Crystal, Symmetry, System, Theory, Remark, Result
hafnia, "Pca2_1, orthorhombic", "In(Hf) defect, net magnetization 1 μB (q = -2), 0 μB (q = -3)", HSE06, one charge is never the lowest (negative U); the same atoms are lower as another defect, total mass-weighted distortion ΔQ (-2/-3) 5.90 amu^½ Å; largest atomic displacement between the -2 and -3 charge states 0.53 Å
wurtzite beryllia, -, "V(O) defect, net magnetization 0 μB (q = +2), 1 μB (q = +1)", DD-r²SCAN, -, total mass-weighted distortion ΔQ (+2/+1) 1.80 amu^½ Å; largest atomic displacement between the +2 and +1 charge states 0.37 Å
gallium vacancy in the vicinity of the interface between a pseudomorphic Al0.25Ga0.75N layer and GaN(0001), -, "1.0 Å inside Al0.25Ga0.75N, measured from interface 2 with the N-polar (000-1) face of GaN, bonded to 4 N", HSE06, one site in one model; the defect moves or rebonds away from this site; not converged with the cell's size; this method missed its lab check; includes rebonding, mass-weighted distortion ΔQ (+3/0) 11.5 amu^½ Å
cubic indium(III) oxide, -, "N(i) defect, net magnetization 1 μB (q = +2), 2 μB (q = +1)", HSE06, -, total mass-weighted distortion ΔQ (+2/+1) 7.93 amu^½ Å; largest atomic displacement between the +2 and +1 charge states 1.10 Å
α-aluminum oxide, "R-3c, rhombohedral", "W(i) defect, net magnetization 0 μB (q = 0), 1 μB (q = -1)", HSE06, one charge is never the lowest (negative U), total mass-weighted distortion ΔQ (0/-1) 7.66 amu^½ Å; largest atomic displacement between the 0 and -1 charge states 1.29 Å
HZO, "Pc, monoclinic", "La(Zr) defect, net magnetization 1 μB (q = 0), 0 μB (q = -1)", HSE06, the same atoms are lower as another defect, total mass-weighted distortion ΔQ (0/-1) 2.90 amu^½ Å; largest atomic displacement between the 0 and -1 charge states 0.24 Å
zinc-blende gallium(III) arsenide, -, "C(i) defect, net magnetization 2 μB (q = 0), 1 μB (q = -1)", r2SCAN, the spin is unsure, total mass-weighted distortion ΔQ (0/-1) 6.36 amu^½ Å; largest atomic displacement between the 0 and -1 charge states 0.64 Å
Si2N2O, Cmc21, "Mn on Si's site, net spin 4 μB at charge -1 and 5 μB at charge -2", HISS, -, total mass-weighted distortion ΔQ (-1/-2) 2.12 amu^½ Å; largest atomic displacement between the -1 and -2 charge states 0.23 Å
zinc-blende silicon carbide, -, "Cu(Si) defect, net magnetization 2 μB (q = -1), 1 μB (q = -2)", HISS, the spin is unsure, total mass-weighted distortion ΔQ (-1/-2) 0.78 amu^½ Å; largest atomic displacement between the -1 and -2 charge states 0.06 Å
α-quartz silicon dioxide, "P3_221, trigonal", "F(i)–N(O) pair, net magnetization 0 μB (q = 0), 1 μB (q = -1)", HSE06, -, total mass-weighted distortion ΔQ (0/-1) 13.21 amu^½ Å; largest atomic displacement between the 0 and -1 charge states 2.68 Å
C, Fd-3m, "N on C's site, net spin 1 μB at charge 0 and 0 μB at charge -1", HSE06, -, total mass-weighted distortion ΔQ (0/-1) 0.58 amu^½ Å; largest atomic displacement between the 0 and -1 charge states 0.13 Å
an O dangling bond (backed by one Hf) near the interface of amorphous HfO2 on monolayer WS2, -, 2.0 Å into the amorphous HfO2 from interface 1, HSE06+D3(BJ), one site in one model; this method missed its lab check; includes rebonding, mass-weighted distortion ΔQ (+1/-1) 11.6 amu^½ Å
m-zirconium dioxide, -, "Tc(Zr) defect, net magnetization 2 μB (q = -3), 1 μB (q = -4), metastable geometry for q = -3", DD-r²SCAN, one charge is never the lowest (negative U), total mass-weighted distortion ΔQ (-3/-4) 7.98 amu^½ Å; largest atomic displacement between the -3 and -4 charge states 0.93 Å
diamond cubic silicon, -, "Cr(i)–C(Si) pair, net magnetization 5 μB (q = +1), 4 μB (q = 0), metastable geometry for q = +1", HISS, the pair isn't bound at some charges; a lower electronic state isn't ruled out, total mass-weighted distortion ΔQ (+1/0) 6.60 amu^½ Å; largest atomic displacement between the +1 and 0 charge states 0.57 Å
vacancy on the Ga site near the interface of Al2SiO5 and GaN (0001), -, "GaN (0001) Ga-face against Al2SiO5, interface 1, 6.1 Å into GaN, site bonded to 4 N", HSE06, one site in one model; the defect moves or rebonds away from this site; not converged with the cell's size; this method missed its lab check; includes rebonding, mass-weighted distortion ΔQ (+3/0) 12.4 amu^½ Å
beta-silicon nitride, -, "H(i)–Ti(Si) pair, net magnetization 1 μB (q = 0), 0 μB (q = -1), metastable geometry for q = -1", DD-r²SCAN, a lower electronic state was found, total mass-weighted distortion ΔQ (0/-1) 1.98 amu^½ Å; largest atomic displacement between the 0 and -1 charge states 0.20 Å